DFT results

1. Ag2SnAsSe4 in P1: HISS average DOS within approximately ±0.4 eV of the Fermi level 0.329 states/eV per atom
2. La2AgCu3As4 in P-4m2, neutral La vacancy, 30-atom cell, from the pure elements: r2SCAN E_form 3.8 eV
3. iron monoarsenide, (001)-cut slab, around 9 angstroms thick, outermost arsenic swapped out for phosphorus: PBEsol electron work function 4.9 eV
4. hexagonal Mg4Ir2GeSi in P-6m2, no. 187: PBEsol frequency of the lowest Γ-point optical mode (negative values denote imaginary frequencies) 79.97 cm⁻¹
5. trigonal TiHf4NbC6 in P3m1, no. 156, neutral C monovacancy (site 4 of 6), pure-element reservoirs, 48-atom supercell: r2SCAN E_form 1.4 eV
6. Hf2Pt3 in I4/mmm, (001) surface, 14.6 Å film: PBEsol electron work function 5.2 eV
7. ZrNiIr in Imma: mBEEF (remark: doubtful: the cell and its end members may not have kept one structure) energy of mixing ΔE_mix (reference states: ZrNi2 and ZrIr2, both in space group Fd-3m) -95.86 meV per atom
8. orthorhombic Mo3WPt4 in Fmm2, no. 42: PBEsol average DOS within approximately ±0.4 eV of the Fermi level 0.665 states/eV per atom, energy of mixing ΔE_mix (reference states: MoPt and WPt, both in space group Pmma) -2.774 meV per atom
9. orthorhombic YWN3 in Ama2, no. 40, (100) facet, 5.6 Å slab: HSE06 ionization potential (IP) 4.9 eV
10. monoclinic CaAg3Ga3 in P21/m, no. 11, (010) facet, 8.7 Å slab: r2SCAN average DOS within approximately ±0.2 eV of the Fermi level 0.405 states/eV per atom
11. orthorhombic Cd2HgO3 in Imm2, no. 44, (010) facet, 16.2 Å slab: HLE17 ionization potential (IP) 7.1 eV
12. hexagonal CaPdNi3B in P6/mmm, no. 191, B-site C, site fraction 1/6: r2SCAN a-axis lattice constant 5.075 Å, lattice constant c 7.005 Å, mean dopant-site bond length (CN = 6) 1.942 Å, relative change in volume per atom -0.274 %
13. MgCN2 in P63/mmc: HSEsol calculated band gap 5.0 eV
14. Mn4CoPd2Ni in I4/mmm: HISS calculated band gap 0.0 eV
15. Sr2Au2Al in C2/m: mBEEF average DOS within approximately ±0.4 eV of the Fermi level 0.617 states/eV per atom
16. ScURe4 in P63mc: mBEEF calculated band gap 0.0 eV
17. triclinic Cd4Sn5GeO16 in P-1, no. 2: HSE06 a-axis lattice constant 6.292 Å, unit-cell parameter b 6.367 Å, lattice constant c 9.367 Å
18. Ti4Mn2Rh4Au2Al3Ga in Fmm2: r2SCAN atomic volume 14 A^3/atom
19. tetragonal GeSc2Te4 in I-4m2, no. 119, (100) facet, 14.6 Å slab: HSE06 ionization potential (IP) 5.0 eV
20. monoclinic Ta11TiAl3C9 in Cm, no. 8, pair in the far arrangement: r2SCAN average DOS within approximately ±0.4 eV of the Fermi level 0.278 states/eV per atom
21. orthorhombic ZrCu4Al8 in Immm, no. 71, neutral Al monovacancy (12-fold site), calculated in a cell of 26 atoms: PBEsol average DOS within approximately ±0.4 eV of the Fermi level 0.289 states/eV per atom
22. tetragonal Yb2MnSe4 in I41/amd, no. 141, Mn-site Cr, site fraction 1/4: PBEsol+SOC (remark: doubtful; 4f moments left out) average DOS within approximately ±0.4 eV of the Fermi level 0.177 states/eV per atom, total spin magnetic moment of the cell 18.99 μ_B, largest atomic spin magnetic moment 4.170 μ_B, largest orbital moment magnitude on any atom 0.013 μ_B
23. tetragonal MgAg2Cu in I4/mmm, no. 139: HSE03 average DOS within approximately ±0.2 eV of the Fermi level 0.251 states/eV per atom, average Fermi velocity 14.17 10⁵ m/s
24. monoclinic PtSe2Br2 in C2/m, no. 12, free-standing 2D crystal, layer count 1: GW (G0W0@r²SCAN) calculated band gap 2.0 eV